* Ga₄Al₂N₅P (Cm, No. 8), V_Ga× defect (site 3 of 4), 36-atom supercell: AM05 largest local spin magnetic moment μ_spin 0.326 μ_B